First-principles data

In3As2Sb [I-4m2, tetragonal] by DFT (LDA) -> volume per atom 29 Å³/atom
ZrPtSi [F-43m, cubic] by DFT-HSE06 -> computed energy band gap 1.8 eV
Cd2MgS3 [P3m1, trigonal] by PET-OMAD-S (machine-learned potential) -> isotropic shear modulus μ (Hill approximation) 16.61 GPa, VRH Young's modulus 45.51 GPa, single-crystal elastic constant C11 86.10 GPa, single-crystal elastic constant C12 47.58 GPa, single-crystal elastic constant C13 41.70 GPa, single-crystal elastic constant C33 90.94 GPa
indium metal [I4/mmm, tetragonal], uniaxial [100] strain of +3%, laterally clamped by DFT-r2SCAN (remark: doubtful) -> energy relative to the unstrained structure 2.508 meV/atom
zinc-blende aluminum monophosphide, -1% isotropic strain within the (001) plane by DFT (LDA) -> computed Eg (direct) 3.084 eV [experiment: unstrained AlP (F-43m): smallest direct gap 3.6 eV (298 K, at zone centre)]
cristobalite-type boron orthophosphate, +3% isotropic strain within the (100) plane by DFT-PBEsol -> conduction-band effective mass 0.58 m₀
YScAl2N4 [R-3m] by PET-MAD-S 1.6 (machine-learned potential) -> incompressibility 202 GPa
AgPd3 [Pm-3m, cubic] by DFT-PBEsol -> volume per atom 15 Å³/atom
Nb2AlC MAX phase [P6_3/mmc, hexagonal], external pressure of 6 GPa by DFT-PBEsol -> electronic DOS in a window of about ±0.2 eV centered on the Fermi energy 0.376 states/eV per atom
ZrIn [P4/nmm, tetragonal] by MACE-MPA-0 (machine-learned potential) -> volume per atom 23 Å³/atom
TiNiGe [F-43m, cubic], lattice fixed to that of TiPtGe by DFT (LDA) -> conduction-band effective mass 1.02 m₀
NaNCO [R3m, rhombohedral] by DFT-PBEsol -> computed Eg (direct) 4.573 eV
rhombohedral potassium metaniobate [R3m, rhombohedral] by RPBE (remark: doubtful) -> reciprocal of the direction-averaged inverse hole effective mass 1.834 m₀
hafnium diphosphide [P6/mmm, hexagonal] by DFT-PBE -> electronic DOS in a window of about ±0.2 eV centered on the Fermi energy 0.635 states/eV per atom, mean Fermi speed 7.342 10⁵ m/s
GaBAs2 [P-4m2] by DFT-PBEsol -> elastic Debye temperature θD 445.8 K
zinc-blende GaAs [F-43m], +1.5% biaxial strain in the (001) plane by DFT-PBEsol -> incompressibility 65 GPa [experiment: unstrained GaAs (F-43m): bulk modulus 75.4 GPa (single crystal, 298 K, from single-crystal elastic constants)]